the (0 1 0) La3FeAu surface in C2/m (film thickness 5.7 Å) was studied in r2SCAN+rVV10, where its work function equals 2.67 eV.
Within rev-vdW-DF2, a (100) thin film of NbIr2Cu (thickness ≈ 8 Å, indexed as {110} in the underlying tetragonal cell) is found to have a work function of 4.90 eV.
the (0 0 1) NbCuSn surface in Pnma (film thickness 11.8 Å) was studied in r2SCAN+SOC, where its work function equals 4.16 eV.
A (001) thin film of MoIr2 (~11 Å thick ({0001} of the parent hexagonal lattice), outermost Ir replaced by Rh) was studied in TM, where its work function equals 4.87 eV.
Within BEEF-vdW, a (110) thin film of Sr4Ca3 (~10 Å slab cut parallel to the {110} planes of the cubic parent structure) is found to have a work function of 2.75 eV.
The (110) surface of Ca2AuGa in Fm-3m (5.1 Å film) was studied in DFT-r2SCAN, where its work function equals 3.07 eV.
Within DFT (LDA), a (001) thin film of Mg2ZnO3 (~13 Å thick ({100} of the parent cubic lattice), outermost Zn replaced by Cu) is found to have a work function of 5.76 eV.
Within DFT-r2SCAN, the (1 0 0) NiTi surface in P21/m (film thickness 11.3 Å) is found to have a work function of 3.11 eV.
the (10-10) Sn3Sb2Se6 surface in P-31m (film thickness 12.1 Å) was studied in DFT-HSE06 (remark: doubtful: this k-mesh is coarse for a metal), where its work function equals 4.53 eV.
the (10-10) Au7Cu2 surface in P-62m (film thickness 6.7 Å) was studied in vdW-DF-cx (remark: doubtful), where its work function equals 5.30 eV.
Within DFT-HSE06, the (110) surface of InGaAsSb in P4mm (13.4 Å film) is found to have a work function of 4.34 eV.
Within DFT-PBEsol, the (11-20) surface of TaMo2C in P63/mmc (4.5 Å film) is found to have a work function of 4.00 eV.
the (10-10) RuB surface in P63/mmc (film thickness 12.3 Å) was studied in SG4, where its work function equals 5.07 eV.
The (110) surface of MgY2Au in P4/mmm (7.8 Å film) was studied in AM05, where its work function equals 2.78 eV.
the (1 1 0) Ti5Co3Al2 surface in P4/mmm (film thickness 6.1 Å) was studied in BEEF-vdW (remark: doubtful), where its work function equals 4.30 eV.
Within DFT-PBEsol, the (100) surface of ScZr2Co in Pnma (15.4 Å film) is found to have a work function of 3.62 eV.
Within r2SCAN+D3(BJ)-ATM, the (1 1 0) Ca3LaGe2 surface in Pmc21 (film thickness 4.2 Å) is found to have a work function of 2.66 eV.
Within DFT-r2SCAN, the (1 0 0) Au2AgIn surface in I-4m2 (film thickness 4.1 Å) (remark: doubtful) is found to have a work function of 4.19 eV.
the (1 1 0) Fe5Pt2PdNi2 surface in Pmmm (film thickness 6.4 Å) was studied in DFT-PBEsol, where its work function equals 5.06 eV.
Within DFT-r2SCAN, the (101) surface of Hf2PdCu2 in P4/mbm (12.3 Å film) is found to have a work function of 3.73 eV.
the (0 0 1) Mg2Y surface in I41/amd (film thickness 13.8 Å) was studied in r2SCAN+D3(BJ)-ATM+SOC, where its work function equals 3.03 eV.
Within r2SCAN+SOC, the (0 0 1) Ta11Ru surface in Immm (film thickness 20.6 Å) is found to have a work function of 4.84 eV.
Within DFT-PBEsol, the (0 0 1) ErTiSi surface in P4/nmm (film thickness 7.5 Å) is found to have a work function of 2.81 eV.
the (1 1 0) Ta3Mo8 surface in C2/m (film thickness 8.3 Å) was studied in DFT-PBEsol, where its work function equals 4.12 eV.